Simulation summary

TiCd$_{2}$ [No. 191] was studied in r2SCAN+Gutzwiller, where its ratio of the Gutzwiller effective mass to the band mass equals 1.12, its Sommerfeld coefficient γ per formula unit in the Gutzwiller approximation equals 8.1 mJ/(mol K²) and its r.m.s. on-site magnetic moment per Cartesian component at the largest-moment site (Gutzwiller method) equals 1.67 Bohr magnetons. Within r²SCAN, LaGaTeO$_{6}$ [No. 163] is found to have an atomic volume of 13 Å³/atom. Within r²SCAN, Li$_{5}$N [No. 191] is found to have a ρ$_{calc}$ of 0.77 g/cm³, a signed distance to the hull of all other phases (positive above) of 77 meV per atom, a cohesive energy per atom of 2.33 eV/atom and a total DOS at the Fermi energy of 0.22 per eV per atom. BaYNiO$_{4}$ [No. 63] was studied in r2SCAN+U, where its heat of formation equals -2.6 eV/atom. Within r2SCAN+U, nickel ferrite (NiFe$_{2}$O$_{4}$) [No. 46] is found to have a ρ$_{calc}$ of 5.16 g/cm³ and a signed distance to the hull of all other phases (positive above) of 121 meV per atom. Experimentally, NiFe2O4 (spinel, Fd-3m) has a density of 5.38 g/cm³ (298 K). Cd$_{2}$Ti$_{4}$N$_{3}$ [No. 166] was studied in r²SCAN, where its magnetic moment per atom equals 0.0 μB per atom. Mo2ReO8 [C2/m] was studied in r2SCAN+U, where its atomic volume equals 15 Å³/atom. WFeSi [No. 216] was studied in r²SCAN, where its ρ$_{calc}$ equals 10.62 g/cm³ and its cohesive energy per atom equals 5.93 eV/atom. Within r2SCAN+rVV10, a (001)-oriented Cs$_{4}$Pt(N$_{3}$)$_{2}$ surface [No. 122] (remark: may be polar) is found to have a surface formation energy of 0.3 J m⁻². Within HSE, Li$_{2}$InAlTe$_{4}$ [No. 7] is found to have a theoretical minimum direct band gap of 2.72 eV. Hg$_{2}$Cd$_{3}$SeS$_{4}$ [No. 119] was studied in r2SCAN+rVV10, where its G-modulus equals 14 GPa and its modulus of elasticity in tension equals 38 GPa. Within r2SCAN+U, Ni$_{3}$VO$_{5}$ [No. 12] is found to have a theoretical minimum direct band gap of 1.44 eV. RuWO$_{4}$N [No. 15] was studied in r2SCAN+rVV10, where its atomic volume equals 11 Å³/atom. CsCd$_{4}$Fe$_{5}$S$_{12}$ [No. 1] was studied in r²SCAN, where its atomic volume equals 24 Å³/atom. Li$_{2}$B$_{3}$O$_{4}$N [No. 36] was studied in r²SCAN, where its magnetic moment per atom equals 0.0 μB per atom. MgTa$_{2}$N$_{4}$ [No. 227] was studied in PET-MAD, harmonic, on a structure that the potential relaxed and DFT didn't, where its wavenumber of the lowest-lying q = 0 optical phonon computed with an ML potential (negative for an unstable mode) equals -61 cm^-1, its ω$_{max}$(Γ) (MLIP, no LO-TO splitting) equals 752 cm^-1, its lowest phonon frequency at cell-doubling wavevectors from a machine-learning potential (negative if imaginary) equals -61 cm^-1, its frequency of the most unstable phonon mode with a machine-learned interatomic potential (negative, or 0 if all modes are stable) equals -61 cm^-1 and its maximum phonon frequency (machine-learning potential) equals 752 cm^-1.